Crystal & Space group & Case & Method & Result \\
\hline
dysprosium palladium silicide DyPd2Si2 & I4/mmm, No. 139 & - & DFT (r2SCAN) & formation enthalpy -0.98 eV atom⁻¹ \\
AlNbO$_{4}$ & I4$_{1}$md, no. 109 & - & DFT (r2SCAN) & net magnetization 0.00 μB/atom \\
double perovskite Pb$_{2}$MgTeO$_{6}$ & Fm$\bar{3}$m, no. 225 & - & HSE06+D3 & formation enthalpy -1.52 eV atom⁻¹ \\
NiW$_{23}$N$_{48}$ & C2, no. 5 & - & DFT (r2SCAN) & formation enthalpy -0.19 eV atom⁻¹ \\
Ba$_{5}$Bi$_{3}$O(010) & Pnma, no. 62 & - & the study of adsorption in HSE06 (starting from r2SCAN's structures) & H adsorption energy (HSE06) -0.502 eV \\
Rh$_{2}$Si & Pnma, no. 62 & H$_\text{i}$ & DFT (r2SCAN) & single-atom hydrogen binding energy in the host -0.71 eV; lattice volume expansion due to a single hydrogen interstitial 3.5 Å³; ΔM$_{tot}$ of the cell on adding one H atom 0.00 μB \\
Sc$_{4}$Te$_{3}$Se & Cmmm, no. 65 & - & r2SCAN+rVV10 & formation enthalpy -1.43 eV atom⁻¹ \\
Cu$_{16}$Cd$_{8}$Sn$_{7}$GeTe$_{32}$ & I$\bar{4}$2m, no. 121 & - & r2SCAN+rVV10 & V/N 29.6 Å³/atom \\